DFT results

Li2TlI2Br (P-4m2)
functional: r2SCAN+rVV10 shifted to the HSE06 gap
refractive index at long wavelengths: 2.05
electronic permittivity: 4.18
refractive index at 589 nm: 2.13
birefringence at long wavelengths: 0.014
birefringence at 589 nm: 0.020
Abbe number: 17

HfZr₂As₂ (P4/mbm)
functional: DFT (r2SCAN)
states at the Fermi level per eV per atom of its element (Hf 5d): 0.66
states at the Fermi level per eV per atom of its element (Zr 4d): 0.45
states at the Fermi level per eV per atom of its element (As 4s): 0.011
states at the Fermi level per eV per atom of its element (As 4p): 0.076